Computed values

Crystal, Space group, System, Theory, Remark, Result
wurtzite GaN, P63mc, "K on Ga's site, net spin 1 μB at charge +1 and 2 μB at charge 0", HISS, the spin is unsure; may be a broken-symmetry spin state; such values missed their lab check, photoluminescence linewidth at 0 K for recombination of a conduction-band electron with the defect in charge state +1 0.43 eV
gas-phase H2 activation by Pt(CH3)2(CO)2 through oxidative addition to yield PtH2(CH3)2(CO)2, -, -, ωB97X-D3(BJ), -, ΔS_rxn at 298 K and 1 bar -113.6 J/(mol K); zero-point energy correction to the reaction enthalpy 19.6 kJ/mol
ScAl7N8, Cm, "As on N's site, an ordered alloy, on the 2a site with 4 Al neighbours at a mean 1.94 Å", hybrid DFT (HSE06), an unsure finite-size correction; the carriers may be the host's own; a charge may not be stable; the host's gap may be too narrow, (6+/2+) defect level above the top of the valence band 0.59 eV; (6+/2+) defect level below the bottom of the conduction band 4.79 eV
L10 CuAu, "P4/mmm, No. 123", r2SCAN structure, LAK + Boltzmann transport with a constant mean free path, not checked against measurements; the lattice has imaginary phonons at 295 K in one or more functionals, "relative resistivity change in a transverse magnetic field (orbital effect, averaged over three axes, B times mean free path of 100 T nm) 1.2 %; relative resistivity change in a transverse magnetic field (orbital effect, averaged over three axes, B times mean free path of 1000 T nm) 21 %; three-axis-averaged longitudinal orbital magnetoresistance at Bλ = 100 T·nm 0.096 %; three-axis-averaged longitudinal orbital magnetoresistance at Bλ = 1000 T·nm 1.7 %"
"non-polar orthorhombic (Pbcn) HfO2 with Al on 12.5% of the cation sites and compensating vacancies on 3.12% of the O sites, with the dopants clustered on neighbouring sites", -, "stress-free, Hf28Al4O62 cell", HSE06 on r²SCAN+rVV10 geometries, not checked against measurements, theoretical E_gap (counting any defect levels) 5.71 eV
Y-doped antipolar orthorhombic Pbca ZrO2 with 6.25% Y on the cation sites and 1.56% charge-compensating O vacancies on the O sites, -, "clamped to the polar phase's (111) plane at -1% biaxial strain, in its own lowest orientation, one quasi-random Zr30Y2O63 cell", r²SCAN+rVV10, -, Y effective coordination number 6.4; average bond length lav of Y 2.249 Å; Zr effective coordination number 6.7; average bond length lav of Zr 2.141 Å; O effective coordination number 3.4; average bond length lav of O 2.144 Å
"La- and Ta-codoped o-ZrO2 (Pca2₁), La at 12.5% and Ta at 12.5% of the cation sublattice", -, "stress-free, one quasi-random Zr24La4Ta4O64 cell, uniform polarization reversal with the polar and spacer layers swapping roles", r²SCAN+rVV10, the polar phase is strongly distorted, mean anion–cation relative displacement 0.438 Å; effective anion charge averaged over the switching path -1.97 e
gaseous InMe(SiH3), -, name: methyl(silyl)indium, CCSD(T)//ωB97X-D3(BJ), not checked against measurements, vertical ionisation energy (VIE) 6.80 eV; adiabatic ionization energy 5.91 eV; EA_v 1.10 eV; adiabatic electron affinity 1.69 eV; vertical electron detachment energy of the anion 2.04 eV
gas-phase dissociation HfCl3(OCH2CF3)⁺ (rearranged) → HfCl3⁺ + OCH2CF3, -, -, ωB97M-V//ωB97X-D3(BJ), not checked against measurements, energy of dissociation at 0 K 2.47 eV
Au, "Fm-3m, No. 225", "substrate-free layer, 1.75 nm thick, parallel to the (110) plane, 12 atomic layers, 300 K, current along [1-10]", PBEsol on rescaled r²SCAN geometries, not checked against measurements, ballistic conductance per unit width at E − EF = -0.2 eV 20.2 G₀/nm; ballistic conductance per unit width at E − EF = -0.1 eV 21.1 G₀/nm; ballistic conductance per unit width at E − EF = +0.1 eV 21.4 G₀/nm; ballistic conductance per unit width at E − EF = +0.2 eV 21.2 G₀/nm
O-vacancy defect near the Al2O3–4H-SiC(0001) interface, -, "4.8 Å into the amorphous Al2O3 from interface 1, the Si face, (0001), of 4H-SiC against Al2O3, at a site bonded to 4 Al", hybrid DFT (HSE06), one site in one model, "spin-only total magnetic moment of the supercell, charge state +2 0.00 μ_B; minimum Al–Al distance across the vacancy (q = +2) 2.89 Å"
wurtzite-type AlN with indium substituted on 12.5% and lanthanum on 12.5% of the cation sites, -, "stress-free, one quasi-random Al36In6La6N48 cell", hybrid DFT (HSE06), -, longitudinal acoustic velocity along c (open circuit) 8.27 km/s
NH2* dissociation to NH* + H* over ε-TaN(10-11) with N termination, -, -, r²SCAN+rVV10//rev-vdW-DF2, the same calculation in rev-vdW-DF2 missed its lab check, activation energy (Ea) relative to the adsorbed reactant state 1.03 eV
4H-SiC, -, "molybdenum-on-carbon substitution (Mo_C), 4H polytype, hexagonal (h) C site, charge +2, Mo relaxed off the site, like an interstitial beside a vacancy, no free-carrier scattering, averaged over directions", PBEsol (partly with r²SCAN force constants) + T-matrix and Boltzmann transport, "the same calculation in r2SCAN missed its lab check on dopants that give free carriers; the defect's scattering is probably a little low; rough, as it's largely extrapolated to long waves; from a small supercell, whose images affect the defect strongly", lattice thermal conductivity (LTC) with 1 × 10^21 defects/cm^3 at room temperature 37.9 W/(m K)
a free-standing (-111) film of 3 cation layers cut from monoclinic (P21/c) HfO2, -, with 4 H2O taken up on each face per 44 Å² cell, r²SCAN+rVV10, not checked against measurements; some molecules are loosely bound and turn easily; sensitive to the arrangement of H, "d_1,2 (cation layers numbered from the higher-E_vac surface) 3.130 Å; d_2,3 (cation layers numbered from the higher-E_vac surface) 3.132 Å"
isolated neutral La–La atom pair, -, lowest electronic state found, scalar-relativistic r²SCAN, -, E(HOMO) at a distance of 2.4 Å -2.61 eV; E(HOMO) at a distance of 2.6 Å -2.55 eV